Simulation summary

crystal  symmetry  system  functional  lowest zone-centre optic mode frequency (negative when imaginary) [1/cm]
V2CoC  R3m  on the lattice of V2IrC  PET-OMat-S (machine-learned potential)  89.07